Calculated properties

r2SCAN+rVV10//rev-vdW-DF2 run on CH3C(CH2)NC(CH2)NC(CH3)CH3* → CH3C(CH2)NC(CH2)NC(CH2)CH3* + H* on η2-CuAl(001) (Al/Cu-terminated, axis convention b < c < a) (remark: the same calculation in rev-vdW-DF2 missed its lab check) finished: activation barrier from the adsorbed reactant = 1.14 eV
r2SCAN ΔSCF on r2SCAN+rVV10 geometries run on β-Si3N4(0001) carrying 6.0 F nm⁻² and 6.0 NH nm⁻², C atom (bonded to 3 H and C; 2.6 Å above the adsorbate-free surface's top heavy atom; one of 2 alike) of intact adsorbed AlEt3, coverage 0.67 per nm² (remark: its lab check passed, but had no case like this; at best metastable, as a reacted form is lower) finished: core-level C 1s binding energy (from the vacuum level of the adsorbate-free surface, calibrated to one measured line) = 289.18 eV
ωB97X-D3(BJ) run on the gas-phase protolysis MoO(CH3O)2Cl2 + CH3OH → MoO(CH3O)3Cl + HCl finished: Mo-Cl distance (reacting bond in the first reactant) = 2.32 Å, Mo-Cl Mayer bond order (reacting bond in the first reactant) = 0.93, Hirshfeld charge on the Mo in the first reactant = 0.90 e, H-O distance (reacting bond in the second reactant) = 0.96 Å, H-O Mayer bond order (reacting bond in the second reactant) = 0.98
G0W0@ωB97X-D3(BJ)//ωB97X-D3(BJ) run on gaseous NiCp(OH), name: (cyclopentadienyl)(hydroxo)nickel (remark: not checked against measurements) finished: binding energy of occupied level 13 (counted from the highest, with levels of like energy grouped) = 13.5 eV, binding energy of occupied level 14 (counted from the highest, with levels of like energy grouped) = 13.9 eV, binding energy of occupied level 15 (counted from the highest, with levels of like energy grouped) = 14.1 eV, binding energy of occupied level 16 (counted from the highest, with levels of like energy grouped) = 14.2 eV, binding energy of occupied level 17 (counted from the highest, with levels of like energy grouped) = 15.7 eV, binding energy of occupied level 18 (counted from the highest, with levels of like energy grouped) = 15.9 eV
PBEsol on HSE06 geometries run on wurtzite gallium mononitride in P63mc, pair made of Li at the Ga position and Sn at the Ga position, charge 0, spin 1/2, about C1 symmetry, nucleus: Sn with 4 N at 2.00 to 2.08 Å, part of the defect, 4.67 Å from the atom with the most spin finished: net spin on the atom (in its Voronoi cell) = 0.000 electrons
PBEsol on HSE06 geometries run on anatase titanium(IV) oxide in I41/amd, Bi at the Ti position, charge 0, spin 1/2, about D2d symmetry, nucleus: Ti with 6 O at 1.93 to 1.97 Å, 3.17 Å from the atom with the most spin, mean of 4 alike (remark: this charge is never the stable one) finished: isotropic ⁴⁷Ti hyperfine coupling a = 2.05 MHz, axial ⁴⁷Ti hyperfine coupling b (A∥ = a + 2b) = 0.45 MHz, quadrupole coupling eQVzz/h of ⁴⁷Ti = 14.9 MHz, net spin on the atom (in its Voronoi cell) = 0.019 electrons
HSE06 on r2SCAN geometries run on amorphous In-Ga-Zn oxide (In:Ga:Zn = 3:2:1), O atom (bonded to 2 In, 1 Ga and 1 Zn; 2.85 Å from the defect) at an O vacancy (charge +2; the missing O was bonded to 1 In, 1 Ga and 1 Zn; nearest metals In at 2.2 Å, Ga at 2.5 Å, Zn at 2.7 Å, Zn at 2.7 Å and In at 3.5 Å) (remark: such values missed their lab check; a learned potential made the glass) finished: quadrupole coupling C_Q of ¹⁷O = -4.10 MHz
PBE0-D3(BJ)/SMD//B3LYP-D4 run on the aqueous cleavage of the Si-O bond of Si(NH2)2(OH)-OSiH3 (a cluster model of silicon oxynitride) by HF with H3PO4, 3 further explicit waters, etchant at 1 mol/L, its parts already together, associative path (remark: this method missed its lab check) finished: Gibbs energy of the fourth intermediate relative to the separated reactants (adduct, 25 °C) = -68.7 kJ/mol, Gibbs energy of the fifth intermediate relative to the separated reactants (adduct, 25 °C) = -59.3 kJ/mol, Gibbs energy of the sixth transition state relative to the separated reactants (Si-O breaks, 25 °C) = -33.8 kJ/mol, Gibbs energy of the product complex relative to the separated reactants (25 °C) = -74.0 kJ/mol
rev-vdW-DF2 run on reaction MoO2(acac)2* + O* → MoO2(acac)* + CH3C(O)2CHC(CH3)O* on Mo(111), acac: acetylacetonate (remark: this method puts whole depositions too far uphill) finished: reaction energy (each species adsorbed separately) = -0.54 eV
r2SCAN+rVV10 run on the 180° domain wall on (11-20) in wurtzite AgI, the armchair inversion boundary, at -3% biaxial strain across the polar axis (remark: not checked against measurements; the cell's two walls may interact; the functionals may have ended in unlike forms of the wall; a lower form on the path isn't counted) finished: wall energy = -2.2 mJ/m²
G0W0@ωB97X-D3(BJ)//ωB97X-D3(BJ) run on gaseous WF6(NMe3), name: hexafluoro(trimethylamine)tungsten (remark: not checked against measurements) finished: binding energy of occupied level 19 (counted from the highest, with levels of like energy grouped) = 24.0 eV, binding energy of occupied level 20 (counted from the highest, with levels of like energy grouped) = 30.0 eV, binding energy of occupied level 21 (counted from the highest, with levels of like energy grouped) = 35.9 eV, binding energy of occupied level 22 (counted from the highest, with levels of like energy grouped) = 36.8 eV
harmonic transition-state theory on RPBE//rev-vdW-DF2 run on the reaction IrCl(CO)3* → IrCl(CO)2* + CO* on Si-terminated IrSi(011) (axes b < a < c) precovered with 7.6 Si per nm², 1.57 nm² cell (remark: an adsorbed state may be short-lived; it may split as it lands; only an estimate, as no saddle converged; may be too fast, as any rise to the separated fragments isn't counted) finished: log10 of the forward rate constant in s⁻¹ (200 °C) = 11.6, log10 of the forward rate constant in s⁻¹ (300 °C) = 12.3, log10 of the forward rate constant in s⁻¹ (400 °C) = 12.8
LDA on r2SCAN+rVV10 geometries run on free-standing (111) slab of polar orthorhombic (Pca21) ZrO2 with 6 cation layers, polar axis c, 1×2 cell, with 2 × (OH⁻ added on the positive face and H⁺ added on the negative face), doped with 2 La for Zr and 1 O vacancy per 92 Å² cell, dopants in the middle layers (remark: not checked against measurements) finished: solution energy (taking up hexagonal La2O3 and giving off monoclinic ZrO2) = 0.395 eV per La
ωB97M-V//ωB97X-D3(BJ) run on gas-phase ligand exchange NbH3Cp2 + AlH3 → NbH4Cp + AlH2Cp (remark: not checked against measurements) finished: reaction enthalpy at 298 K = 221.1 kJ/mol, Gibbs energy of reaction at 100 °C and 1 bar = 193.6 kJ/mol, Gibbs energy of reaction at 200 °C and 1 bar = 186.2 kJ/mol, Gibbs energy of reaction at 300 °C and 1 bar = 178.8 kJ/mol, Gibbs energy of reaction at 400 °C and 1 bar = 171.3 kJ/mol
r2SCAN run on amorphous In-Ga oxide (In:Ga = 1:5), H atom (of a hydroxyl; nearest O at 1.001 and 2.83 Å; its O has Ga at 1.86 Å (which has 4 O), In at 2.11 Å (6 O)) at interstitial H (charge -1; as a hydroxyl; nearest metals Ga at 2.2 Å, Ga at 2.3 Å, In at 2.7 Å, Ga at 3.3 Å and Ga at 3.6 Å) (remark: such values missed their lab check, which had only other elements; a learned potential made the glass; the structure isn't a minimum in HSE06; it may ionize in a larger cell; metals trap two of the electrons, and in HSE06 such forms are almost never as stable as charge +1) finished: quadrupole coupling C_Q of ²H = 0.211 MHz, field-gradient asymmetry η = 0.08
HSE06 run on an O vacancy near the interface of amorphous SiO2 on rutile SnO2(101), 1.9 Å into the rutile SnO2 from interface 1, total charge 0, reaction: the O vacancy + H2 → 2 H on its cations (remark: one path at one site in one model; the H2 is bound to the site; not checked against measurements) finished: forward barrier = 0.16 eV, reverse barrier = 1.52 eV, reaction energy (final less initial state) = -1.36 eV
HSE06 (relaxed in HSE06) run on a-In-Ga-Zn-O (In:Ga:Zn = 5:1:6) containing an H_i defect, 162-atom sample no. 3, Fermi level at the conduction band minimum, against ½H2 (remark: a learned potential made the glass; the activation energy is too high, to judge by measurements) finished: lowest formation energy plus long-range migration barrier (charge +1) = -0.14 eV
HSE06 run on Si dangling bond (backed by three C) with N in place of the Si near the interface of SiO2 on the polar faces of 4H-SiC (model 2), 0.8 Å into the 4H-SiC from interface 1, the Si face, (0001), of 4H-SiC against SiO2 (remark: one site in one model) finished: net spin moment (charge state -1) = 1 μB, length of the N atom's shortest bond, to C (charge state -1) = 1.496 Å, intrinsic atomic orbital (IAO) charge of the N atom (charge state -1) = -0.32 e, largest Hirshfeld spin of one atom, on N (charge state -1) = 0.55 μB
HSE06 on r2SCAN geometries run on amorphous InZnO_x (In/Zn = 2/1), O atom (bonded to 4 In; to 3 In without the defect; 3.88 Å from the defect) at an O vacancy (charge +2; the missing O was bonded to 3 In and 1 Zn; nearest metals Zn at 2.1 Å, In at 2.4 Å, In at 2.5 Å, In at 3.0 Å and Zn at 3.7 Å) (remark: such values missed their lab check; a learned potential made the glass; includes a lasting rearrangement of the glass; the sign means little, as η is near 1) finished: quadrupole coupling C_Q of ¹⁷O = 1.89 MHz
PBEsol on r2SCAN geometries run on tetragonal Ti2CN in I41/amd, Hf at the Ti position, an ordered alloy (remark: not checked against measurements) finished: solution energy (against bulk Hf and bulk Ti) = 0.34 eV
PW6B95-D3(BJ)//ωB97X-D3(BJ) run on RuO(NH2)2F2 + NH3 → RuO(NH2)3F + HF (gas-phase protonolysis) (remark: the same calculation in ωB97M-V missed its lab check on transition metals' reaction enthalpies) finished: reaction enthalpy at 298 K = 2.7 kJ/mol
PBEsol on r2SCAN geometries run on orthorhombic titanium disilicide in Cmcm, Ga diffusing by the vacancy mechanism, on Si's site, paired with a vacancy of Si, axes a < c < b (remark: not checked against measurements; activation energies built on it missed their lab check) finished: migration barrier (along [100]) = 0.64 eV, upper bound on the migration barrier (within the (010) plane) = 0.65 eV, upper bound on the migration barrier (in all three dimensions) = 1.83 eV, top of the highest hop in which the guest moves (above the lowest guest-vacancy pair) = 0.42 eV
r2SCAN+rVV10 run on fluorinated wurtzite ZnO(0001) (5.6 bridging F nm⁻²), etch step *ZnF2 + HCl(g) → *ZnF2-Cl + H (on 1 F), where Cl is shared with Zn (HCl splitting its H-Cl bond), 1.08 nm² cell (remark: other bonds change too; the polar slab has an unscreened field; the product isn't quite the equation's) finished: zero-point correction to the reaction energy (from the separated reactants to the product) = 0.11 eV
optB86b-vdW on r2SCAN geometries run on VN in P-6m2, Pd migration by the vacancy mechanism, on V's site, paired with a vacancy of V (remark: the same calculation in r2SCAN missed its lab check; a structure wasn't relaxed in its final electronic state) finished: activation energy of diffusion at a fixed vacancy concentration = 2.34 eV
HSE06-D3(BJ)//r2SCAN+rVV10 run on slab of AlN(10-10) with one NH2 adsorbed at each top-layer Al site and one H at each top-layer N site, etch step *Al + *NH + HF(g) + NH3(g) → *Al-F + *NH-H + NH3(g) (HF splitting its H-F bond over Al and NH, with NH3 as the proton's relay), 0.93 nm² cell finished: calculated gap of the thin slab with its surface states (before the step) = 4.92 eV, highest occupied level of the slab (before the step, relative to vacuum) = -5.92 eV, lowest unoccupied level of the slab (before the step, relative to vacuum) = -1.00 eV
r2SCAN+rVV10 run on amorphous InGaZnO4 with 6.9 OH per nm², band of the O-H stretch of weakly hydrogen-bonded OH bonded to Ga and In (one mode per cell) at the reacting site after the step O-H* + SiH3(NiPr2) → O-SiH3* + HNiPr2, 1.2 nm² cell (remark: one small patch, and a learned potential made the glass; the product may have lower forms) finished: mean length of the stretching bonds = 0.968 Å, Cartesian force constant between the bond's two atoms (along the bond) = 46.3 eV/Å², hydrogen-bond length from H to H = 1.83 Å
PBEsol run on polar Pca2₁ phase of Hf0.25Zr0.75O2 with 3.12 cat.% Ca and compensating vacancies on 1.56% of O sites, stress-free, one quasi-random Zr24Hf7CaO63 cell, uniform polarization reversal through the tetragonal structure (remark: the same calculation in r2SCAN+rVV10 missed its lab check; real films switch at far lower fields) finished: intrinsic coercive field from the path's steepest slope (forward) = 9.2 MV/cm, intrinsic coercive field from the path's steepest slope (backward) = 7.0 MV/cm
RPBE on r2SCAN geometries run on tetragonal iridium(IV) oxide in P42/mnm, Na diffusing by the vacancy mechanism, on Ir's site, paired with a vacancy of Ir, rich limits set by the pure elements or spontaneous vacancies, ignoring other compounds (remark: the same calculation in r2SCAN missed its lab check; a structure wasn't relaxed in its final electronic state; a saddle isn't fully relaxed; diffusion in real samples may be far faster) finished: activation energy of diffusion with equilibrium vacancies (Ir-rich) = 5.70 eV, activation energy of diffusion with equilibrium vacancies (O-rich) = 3.88 eV
r2SCAN ΔSCF on r2SCAN+rVV10 geometries run on hydroxylated α-Al2O3 (0001) facet with bridge-bonded OH at a surface concentration of 15.3/nm², surface O atom (bonded to 2 Al, and to W of the adsorbate; level with the adsorbate-free surface's top heavy atom) beside the adsorbed product of the step O-H* + O-WCl4* → (O)2WCl3* + HCl (earlier: WCl5 binds at O-H and loses Cl as HCl), coverage 0.73 per nm² (remark: its lab check passed, but had no case like this; the product may have lower forms) finished: core-level O 1s binding energy (from the vacuum level of the adsorbate-free surface, calibrated to one measured line) = 534.29 eV, core-level O 1s binding-energy shift (relative to the substrate's own line) = 0.05 eV, initial-state part of the O 1s shift (relative to the substrate's own line) = 0.63 eV, final-state (screening) part of the O 1s shift (relative to the substrate's own line) = -0.58 eV
r2SCAN+rVV10//rev-vdW-DF2 run on reaction Rh(MeCp)* + O* → Rh* + cyclo[C(CH3)(O)CHCHCHCH]* on Rh(100) (remark: this method puts whole depositions too far uphill; a ligand is bound by another atom than usual; an adsorbate's ring lies on the surface, and has nearly left its metal) finished: reaction energy (each species adsorbed separately) = 0.69 eV
RPBE//rev-vdW-DF2 run on SiH3SiHSiH3* on Si-terminated TaSi2(10-12) precovered by N(CH3)2* at 3.9 nm⁻², 1.53 nm² cell (remark: the same calculation in rev-vdW-DF2 missed its lab check on clean surfaces; the layer rearranges into a higher form than its reference, and a lower one may exist; an adsorbed state may be short-lived) finished: formation energy (against SiH4(g) and H2(g)) = 1.23 eV
DD-PBE0 on HSE06 geometries run on baddeleyite-type hafnium(IV) oxide, Pd at the Hf position, charge -3, spin 1/2, about C1 symmetry, nucleus: Hf with 7 O at 1.95 to 2.29 Å, 3.67 Å from the atom with the most spin (remark: hardly checked against measurements for such a metal; the isotropic part lacks core polarization) finished: isotropic ¹⁷⁷Hf hyperfine coupling a = 4.79 MHz, axial ¹⁷⁷Hf hyperfine coupling b (A∥ = a + 2b) = -0.38 MHz